We ran a mean-field microkinetic model on rev-vdW-DF2 (worse than guessing on published processes) on thermal ALD of WSi2 on Si-terminated tetragonal WSi2(112) from WCl5, then SiH4, then H2 (doses: 10 Pa for 2 s then 100 Pa for 10 s then 100 Pa for 10 s, with 5 s purges) (remark: this model missed its lab check; some by-products' volatility is assumed; whether it grows is reversed if a metal atom can join or leave the film with one halogen; saturation is unsure, as dense layers rebuild the surface; no growth of WSi2; that may be false, as this functional puts deposition too far uphill; the amount may depend on the film's assumed reach) and found that its net number of Si atoms deposited per unit area per cycle at 300 °C is 0.11 atoms/nm² and its net number of W atoms deposited per unit area per cycle at 300 °C is 0.054 atoms/nm².

We ran a mean-field microkinetic model on r²SCAN+rVV10//rev-vdW-DF2 (worse than guessing on published processes) on the TiSi₂ thermal ALD recipe (first pulse: TiI₄, second pulse: SiCl₄, third pulse: H₂, substrate: Si-terminated C54-TiSi₂(111)) (doses: 10 Pa for 2 s then 100 Pa for 10 s then 100 Pa for 10 s, with 5 s purges) (remark: this model missed its lab check; saturation is unsure, as dense layers rebuild the surface; no growth of TiSi2; that may be false, as this functional puts deposition too far uphill) and found that its net number of Si atoms deposited per unit area per cycle at 100 °C is 0.00 atoms/nm², its net number of Ti atoms deposited per unit area per cycle at 100 °C is 0.00 atoms/nm², its net number of Si atoms deposited per unit area per cycle at 300 °C is 0.081 atoms/nm², its net number of Ti atoms deposited per unit area per cycle at 300 °C is 0.079 atoms/nm², its net number of Si atoms deposited per unit area per cycle at 400 °C is -0.15 atoms/nm² and its net number of Ti atoms deposited per unit area per cycle at 400 °C is -0.074 atoms/nm².